| Crystal | Symmetry | System | Theory | Result |
|---|---|---|---|---|
| FeRhSi2 | P4/mmm | - | mBEEF | density of states N(E) averaged over approximately EF ± 0.2 eV 0.384 states/eV per atom; average electron speed at the Fermi level 4.570 10⁵ m/s; spin polarisation in the vicinity of the Fermi level 59.76 %; highest spin magnetic moment among all atomic sites 1.210 Bohr magnetons |
| Mg-Nb-Ir-Ni compound MgNbIrNi | F-43m | - | WC | density of states N(E) averaged over approximately EF ± 0.2 eV 0.823 states/eV per atom; average electron speed at the Fermi level 3.245 10⁵ m/s |
| tantalum titanium molybdenum phosphide TaTiMo2P4 | Amm2 | - | r2SCAN | density of states N(E) averaged over approximately EF ± 0.2 eV 0.344 states/eV per atom |
| hafnium titanium silicide HfTiSi | I4/mmm | - | WC | density of states N(E) averaged over approximately EF ± 0.2 eV 0.881 states/eV per atom |
| Sc2SeS | R-3m | - | AM05 | density of states N(E) averaged over approximately EF ± 0.2 eV 0.492 states/eV per atom; average electron speed at the Fermi level 4.137 10⁵ m/s |
| Zr-Zn compound Zr3Zn | Pm-3n | - | WC | density of states N(E) averaged over approximately EF ± 0.2 eV 0.919 states/eV per atom |
| La-Ag-Ga compound La2AgGa3 | P3m1 | 1.5 GPa | OFR2 | density of states N(E) averaged over approximately EF ± 0.2 eV 0.253 states/eV per atom |
| Rh3In | P63/mmc | - | r2SCAN+SOC | density of states N(E) averaged over approximately EF ± 0.2 eV 0.709 states/eV per atom |
| V-Al compound V3Al | P4/mmm | - | HSE06 | density of states N(E) averaged over approximately EF ± 0.2 eV 0.541 states/eV per atom; average electron speed at the Fermi level 3.141 10⁵ m/s |
| T′-lanthanum cuprate | - | under biaxial strain of -2.25% in the (100) plane | AM05 | density of states N(E) averaged over approximately EF ± 0.2 eV 0.159 states/eV per atom; total energy per atom referenced to zero strain 9.793 meV atom⁻¹; mean in-plane stress (negative in compression) -4.882 GPa |
| AgCu2SbTe4 | I-42m | under biaxial strain of +1.5% in the (110) plane | PBEsol | density of states N(E) averaged over approximately EF ± 0.2 eV 0.311 states/eV per atom; total energy per atom referenced to zero strain 3.323 meV atom⁻¹; mean in-plane stress (negative in compression) 1.205 GPa |
| CN3TiW3 | P4mm | - | PBEsol | density of states N(E) averaged over approximately EF ± 0.2 eV 0.417 states/eV per atom |